Simulation summary

crystal; system; theory; remark; result
amorphous SiO2 with 4.1 OH per nm²; "tetrakis(dimethylamido)hafnium adsorbed on a full inhibitor layer of trimethoxy(phenyl)silane (bound by SiPh(OMe)3 + H* → SiC8H11O2* + CH4O; 2.1 per nm²), less one molecule per cell,, 1.45 nm² cell"; transition-state theory on r2SCAN+rVV10; "not checked against measurements; one patch of a glass that a learned potential made; the reference layer relaxed to a lower form; the slab has a lower form; with estimated vibrations"; "Arrhenius desorption activation energy of the intact molecule at 250 °C 0.90 eV; log10 of the desorption prefactor of the molecularly adsorbed species in s⁻¹ at 250 °C 19.1; log10[k_des,mol (s⁻¹)] at 150 °C 8.4; log10[k_des,mol (s⁻¹)] at 250 °C 10.4; log10[k_des,mol (s⁻¹)] at 350 °C 11.8"
amorphous Al2O3 with 7.2 OH/nm²; "tricarbonyl(trimethylenemethane)ruthenium adsorbed on a full inhibitor layer of butylphosphonic acid (bound by BuPO3H2 + OH* → PC4H10O3* + H2O; 5.4 per nm²), less one molecule per cell,, 1.11 nm² supercell"; transition-state theory on ωB97M-V//r2SCAN+rVV10; "not checked against measurements; one patch of a glass that a learned potential made; the reference layer relaxed to a lower form; the slab has a lower form; with estimated vibrations"; "Arrhenius desorption activation energy of the intact molecule at 250 °C 0.54 eV; log10[k_des,mol (s⁻¹)] at 150 °C 11.1; log10[k_des,mol (s⁻¹)] at 250 °C 12.4"
amorphous Si3N4 with 4.3 NH2 and 4.3 NH per nm²; "MoO2Cl2 adsorbed on a full inhibitor layer of butyltrihydroxysilane (bound by Si(nBu)(OH)3 + NH2* → SiC4H11O3* + NH3; 3.4 per nm²), less one molecule per cell,, 1.16 nm² cell"; transition-state theory on r2SCAN+rVV10; "not checked against measurements; one patch of a glass that a learned potential made; the reference layer relaxed to a lower form; the slab has a lower form; with estimated vibrations"; "Arrhenius desorption activation energy of the intact molecule at 400 °C 1.26 eV; log10 of the desorption prefactor of the molecularly adsorbed species in s⁻¹ at 400 °C 18.1; log10[k_des,mol (s⁻¹)] at 250 °C 6.0; log10[k_des,mol (s⁻¹)] at 400 °C 8.7; log10[k_des,mol (s⁻¹)] at 550 °C 10.4"
W (110), bare; "HfCl4 adsorbed on a full inhibitor layer of CF3COOH (bound by CF3COOH → C2OF3* + O* + ½ H2; 3.4 per nm²), 1.48 nm² supercell"; transition-state theory on rev-vdW-DF2//r2SCAN+rVV10; "not checked against measurements; with estimated vibrations"; "Arrhenius desorption activation energy of the intact molecule at 250 °C 0.86 eV; log10[k_des,mol (s⁻¹)] at 150 °C 8.1; log10[k_des,mol (s⁻¹)] at 250 °C 10.1; log10[k_des,mol (s⁻¹)] at 350 °C 11.4"
amorphous HfO2 with 6.7 OH/nm²; "tetrakis(dimethylamido)hafnium adsorbed on a full inhibitor layer of 1,3-dimethylimidazol-2-ylidene (bound by IMe + H* → C5H9N2*; 0.8 per nm²), 1.19 nm² supercell"; transition-state theory on ωB97M-V//r2SCAN+rVV10; "not checked against measurements; crowded by its periodic images; one patch of a glass that a learned potential made; with estimated vibrations"; "Arrhenius desorption activation energy of the intact molecule at 250 °C 2.20 eV; log10[k_des,mol (s⁻¹)] at 150 °C -1.5; log10[k_des,mol (s⁻¹)] at 250 °C 3.5; log10[k_des,mol (s⁻¹)] at 350 °C 6.9"
bare Ru(0001); "(cyclopentadienyl)tris(dimethylamido)hafnium adsorbed on a full inhibitor layer of CF3COOH (bound by CF3COOH → C2O2F3* + ½ H2; 6.3 per nm²), less one molecule per cell,, 1.57 nm² cell"; transition-state theory on r2SCAN+rVV10; "not checked against measurements; the adsorbed precursor is ionized, so this holds only at about one per cell; with estimated vibrations"; "Arrhenius desorption activation energy of the intact molecule at 250 °C 0.82 eV; log10 of the desorption prefactor of the molecularly adsorbed species in s⁻¹ at 250 °C 19.1; log10[k_des,mol (s⁻¹)] at 150 °C 9.4; log10[k_des,mol (s⁻¹)] at 250 °C 11.3; log10[k_des,mol (s⁻¹)] at 350 °C 12.5"